Simulation summary

| crystal | symmetry | method | result |
|---|---|---|---|
| GdPt | Pnma | r2SCAN meta-GGA | elastic stiffness C11 128 GPa; elastic stiffness C12 94.1 GPa; elastic stiffness C13 76.7 GPa; elastic stiffness C22 152 GPa; elastic stiffness C23 102 GPa; elastic stiffness C33 157 GPa |
| Ni3IrSi2 | Pmc2_1, orthorhombic | r2SCAN meta-GGA | elastic stiffness C11 365 GPa; elastic stiffness C12 172 GPa; elastic stiffness C13 203 GPa; elastic stiffness C22 369 GPa; elastic stiffness C23 205 GPa; elastic stiffness C33 272 GPa |
| KB21H18 | C2, monoclinic | r2SCAN meta-GGA | elastic stiffness C11 16.7 GPa; elastic stiffness C12 4.2 GPa; elastic stiffness C13 6.8 GPa; elastic stiffness C22 17.9 GPa; elastic stiffness C23 4.7 GPa; elastic stiffness C33 24.5 GPa |
| Ge3F8 | P21/c | r²SCAN+rVV10 | elastic stiffness C46 4.4 GPa |